DFT results

| Formula | Space group | Case | Theory | Remark | Result |
|---|---|---|---|---|---|
| BaRhPtIn2 | P4/nmm | neutral Pt vacancy, 30-atom cell, from the pure elements | MACE-MPA-0 (machine-learned potential) | - | E_f 1.6 eV |
| cubic YbPdCu4 | F-43m | Pt at the Cu position, sublattice concentration 1/16 | AM05 | doubtful: it includes the strain energy of another functional's geometry | substitution energy -0.8 eV |
| orthorhombic ordered Hg0.25Zn0.75Te | Pmn21 | S at the Te position (site 1 of 3), sublattice concentration 1/16 | r2SCAN | - | calculated widest DOS gap near the Fermi level EF 1.097 eV; calculated highest occupied to lowest unoccupied eigenvalue gap 1.097 eV |
| rhombohedral HfSeHBr | R3m | - | rVV10 | without LO-TO splitting | highest-frequency Γ mode without LO–TO splitting 1153 1/cm |
| monoclinic Lu2TaNbO8 | P2 | - | mBJ | - | calculated band gap 4.3 eV |
| monoclinic IrInO4 | P2/c | neutral Ir vacancy, 24-atom host supercell | vdW-DF2 | - | density of states N(E) averaged over approximately EF ± 0.4 eV 0.690 states/eV per atom |
| orthorhombic SiCl2 | Pnma | neutral Si antisite on the Cl site (site 1 of 2), 24-atom host supercell | HSE06+D3(BJ) | - | calculated widest DOS gap near the Fermi level EF 0.890 eV; calculated highest occupied to lowest unoccupied eigenvalue gap 0.795 eV; net spin magnetic moment per cell 1 Bohr magnetons; maximum local spin moment 0.361 Bohr magnetons |
| ZrTe2S | P21/m | - | r2SCAN+D3(BJ) | - | calculated band gap 0.0 eV |
| orthorhombic GaAlNP | Pmc21 | - | r2SCAN+D4 | - | calculated widest DOS gap near the Fermi level EF 0.572 eV; calculated highest occupied to lowest unoccupied eigenvalue gap 0.572 eV |
| cubic Mn2CoGa | F-43m | Ni at the Ga position, sublattice concentration 1/8 | r2SCAN | - | a 5.892 Å; mean dopant–neighbour distance over the 8 closest atoms 2.494 Å; per-atom volume change ΔV/V0 -0.006 % |
| tetragonal MnAgZn | P4/nmm | neutral Zn vacancy, 24-atom supercell, elemental reference states | HSE06 | doubtful: it includes the strain energy of another functional's geometry | E_f -12.3 eV |
| tetragonal CsNiC2N2Cl | I4/mmm | - | PBEsol+SOC | - | maximum local spin moment 1.473 Bohr magnetons; maximum on-site orbital magnetic moment (absolute value) 0.105 Bohr magnetons |
| orthorhombic Co3Ni | Pmmn | (1 0 0) face, 11.9 Å thick film | PBEsol | - | total magnetic moment per atom 1.4 μ_B/atom |
| tetragonal Ru3CoNiAl5 | P4mm | - | BEEF-vdW | - | density of states N(E) averaged over approximately EF ± 0.2 eV 0.554 states/eV per atom |
| 4H(a)-TaSe2 | - | Pd at the Ta position (site 1 of 3), sublattice concentration 1/16 | r2SCAN+D3(BJ) | - | mean dopant–neighbour distance over the 6 closest atoms 2.636 Å |
| tetragonal Ti3MnFe2 | P4/mmm | - | optB88-vdW | - | density of states N(E) averaged over approximately EF ± 0.4 eV 0.692 states/eV per atom; maximum local spin moment 0.001 Bohr magnetons |